Compound	System	Functional	Remark	Result
single Ir-for-Si substitution in the surface plane of Ti5Si3(0001) with mixed Si/Ti termination	-	BEEF-vdW on rescaled rev-vdW-DF2 geometries	the same calculation in rev-vdW-DF2 missed its lab check on pure metals	Ir_Si defect formation energy with chemical potentials from solid Ir and solid Si 0.47 eV
substitutional Sc at a lattice site 4.0 Å below the ferromagnetic Ni(111) surface	-	r²SCAN+rVV10 on rescaled rev-vdW-DF2 geometries	the same calculation in rev-vdW-DF2 missed its lab check on pure metals	ΔE for host + Sc(s) → host with Sc replacing one Ni + Ni(s, ferromagnetic) -0.60 eV
H substituting for one Si atom in the top layer of the Ni/Si-terminated NiSi(010) surface	cell axes b < a < c, H displaced to one side of the vacancy, counting the cost of forming it	BEEF-vdW on rescaled rev-vdW-DF2 geometries	the same calculation in rev-vdW-DF2 missed its lab check on pure metals	E_sub(H_Si), references ½ H2 gas and solid Si 0.53 eV; segregation energy E_seg with respect to the same type of site at a depth of 5.0 Å (negative if this site is favoured) -1.07 eV
Zn-substituted tetragonal MoSi2(110) (one Mo site, 4.6 Å below the Mo/Si-terminated surface)	-	r²SCAN+rVV10 on rescaled rev-vdW-DF2 geometries	the same calculation in rev-vdW-DF2 missed its lab check on pure metals	Zn_Mo defect formation energy with chemical potentials from solid Zn and solid Mo 4.03 eV